{"compound": "WSr3O6", "space_group": "No. 12", "method": "PBEsol", "V/N [Å³ per atom]": 14.7}
{"compound": "AuCuK2Cl6", "space_group": "No. 139", "system": "ε_biax = +0.5% in the (001) plane", "method": "HSE06", "lattice parameter a [Å]": 7.204, "length of lattice vector c [Å]": 10.66, "density [g/cm^3]": 3.311, "average nearest-neighbour interatomic distance [Å]": 2.531, "shortest K nearest-neighbour distance [Å]": 3.638, "first-shell K bond distance (max.) [Å]": 3.693}